Simulation summary

a Si dangling bond (backed by two Ge and one Si) near the interface of HfO2/SiO2 on Si0.75Ge0.25(001) strained to Si, 0.6 Å into the Si0.75Ge0.25 from interface 4, the lower (001) face of Si0.75Ge0.25 against SiO2, total charge 0, reaction: Si• + HCl → Si-Cl + H; DFT-HSE06 (remark: one path at one site in one model; the released atom ends up bonded, not free; not checked against measurements); energy of the initial state with respect to the neutral dangling bond plus free HCl 1.35 eV; energy of the final state with respect to the neutral dangling bond plus free HCl 1.01 eV; asymptotic reaction energy (separated reactants to separated products) 1.52 eV